## IrHf2Si2 (space group Immm), (100) slab, 5.6 Å thin film
DFT (PBEsol) results
E_surf: 2.65 J/m²

## In3Ag3Mg, slab model of the (0001) surface, thickness: approx. 11 Å, indexing: ordered cell
TM results
calculated VBM–CBM gap: 0.00 eV